With r²SCAN, we obtain for the (110) surface of BaCa2Mg (P4mm) (5.8 Å thick film) a nearest-neighbor distance averaged over all atoms of 3.447 Å, a separation of the film's two opposite outermost atomic planes of 3.321 Å and a minimum interatomic distance of 3.206 Å.
With r²SCAN+rVV10, we obtain for a two-dimensional (2D) nanosheet of RhMn3Te8 (R-3m) (layer number N = 1) a nearest-neighbor distance averaged over all atoms of 2.667 Å, a thickness excluding van der Waals radii of 3.133 Å and an a-axis length of 7.543 Å.
Calculations on a thin (110)-oriented layer of Rb2TeO2F4 (film thickness ca. 10 Å, Miller–Bravais indices {10-10} in the hexagonal parent, K substitution at the outermost Rb positions) with PBEsol yield a nearest-neighbor distance averaged over all atoms of 2.101 Å, a thickness excluding van der Waals radii of 8.482 Å and a separation between a replacement atom and the closest atom in the rest of the thin film of 2.704 Å.
Calculations on the (11-20) surface of Mg2Pd3Sn (P-3m1) (11.3 Å thick film) with r²SCAN yield a nearest-neighbor distance averaged over all atoms of 2.694 Å, a separation of the film's two opposite outermost atomic planes of 9.315 Å and a minimum interatomic distance of 2.608 Å.
With PBEsol, we obtain for a thin (010)-oriented layer of W4B3 (about 8 Å thick, with molybdenum in place of the outermost tungsten) a nearest-neighbor distance averaged over all atoms of 2.037 Å, a thickness excluding van der Waals radii of 6.377 Å and a separation between a replacement atom and the closest atom in the rest of the thin film of 2.106 Å.
With r²SCAN, we obtain for the (110) surface of Sc2ZrZn (P4/mmm) (9.0 Å thick film) a nearest-neighbor distance averaged over all atoms of 2.863 Å, a separation of the film's two opposite outermost atomic planes of 6.803 Å and a minimum interatomic distance of 2.809 Å.
Calculations on the (110) surface of Rh4PtAl5 (P4/mmm) (4.2 Å thick film) with r²SCAN yield a nearest-neighbor distance averaged over all atoms of 2.546 Å, a separation of the film's two opposite outermost atomic planes of 2.113 Å and a minimum interatomic distance of 2.535 Å.
Calculations on the (110) surface of Zr5VRu4 (P4/mmm) (9.1 Å film) with r²SCAN (remark: doubtful) yield a nearest-neighbor distance averaged over all atoms of 2.734 Å, a separation of the film's two opposite outermost atomic planes of 7.074 Å and a minimum interatomic distance of 2.657 Å.